DFT results

rVV10 run on NbBrCl (space group No. 156) finished: elastic constant C13 = 15.72 GPa, elastic constant C33 = 45.97 GPa, elastic constant C44 = 5.21 GPa, Poisson's ratio (Hill average) = 0.340